Simulation summary

When the (110) La3Cu3Bi2Sb2 surface [I2_13] is calculated with r2SCAN meta-GGA, the ionisation energy is 3.30 eV. When Sc2TiO5 [Cmcm] is calculated with r2SCAN meta-GGA, the density ρ is 3.62 g/cm3, the energy relative to competing phases is 8 meV/atom and the cohesion energy is 7.01 eV atom⁻¹. When TiNbV3Mo [R3m] (spin-orbit: if heavy) is calculated with linear response in r2SCAN, the EPC constant λ (r2SCAN, SOC-corrected where applicable) is 0.71. When the (110) phosphoric anhydride surface [C2/c] is calculated with DFT (PBEsol), the E_surf is 0.57 J/m^2.